Computed values

the W-Cu compound WCu (P4/nmm) (under biaxial strain of +0.8% in the (100) plane) was studied in PET-MAD-S 1.6 (machine-learned potential), where its volume equals 14 Å³/atom. Al3InAs4 (aluminum indium arsenide) (P-43m) (+1% strain along [110], no Poisson relaxation) was studied in MACE-MPA-0+D3(BJ) (machine-learned potential), where its energy relative to the unstrained cell equals 0.972 meV/atom and its uniaxial stress, positive in tension equals 1.280 GPa. FeNbO2Se2 (P2/m) (spins ferromagnetic) was studied in rev-vdW-DF2, where its density of states within about 0.4 eV of the Fermi level equals 0.613 states/eV per atom, its spin polarisation near the Fermi level equals -30.81 % and its largest spin moment on one atom equals 2.857 μB. the Mn-Fe compound MnFe3 (P2/m) was studied in MACE-MPA-0 (machine-learned potential), where its energy of formation equals 0.1 eV/atom. Hg3Cd4SeTe6 (Cm) was studied in DFT-PBEsol, where its volume equals 33 Å³/atom. Within DFT-PBE, cubic cobalt monogermanide (pressurized to 15 GPa) is found to have a volume of 11 Å³/atom. Within DFT-PBE, SnSi3O8 (C2) (remark: doubtful) is found to have a hole mass (harmonic mean over directions) of 4.787 m_e. Within DFT (r2SCAN), La2ScAlO6 (lanthanum scandium aluminum oxide) (I4/m) is found to have a mean electron mass of 0.68 m_e. spinel magnesium indium oxide was studied in B3LYP, where its computed band gap equals 3.9 eV. InGaAlN3 (P3m1) was studied in DFT-PBE, where its computed band gap equals 0.9 eV. In4P2AsSb (P-4m2) was studied in PBE+D4, where its computed band gap equals 0.0 eV. Ba2Fe4S3Se3 (Amm2) was studied in optB88-vdW (remark: doubtful), where its computed band gap equals 0.0 eV.